Calculated properties

Crystal, Method, Shear modulus μ [GPa], Modulus of elasticity [GPa], Transverse contraction ratio, ρ [g/cm^3], Hydrostatic bulk modulus [GPa], Universal anisotropy index (5G_V/G_R + K_V/K_R − 6), expt.
kesterite Cu2ZnSnSe4, r²SCAN, 26.8, 70.6, 0.32, 5.63, 64.1, 0.87, density = 5.67 g/cm³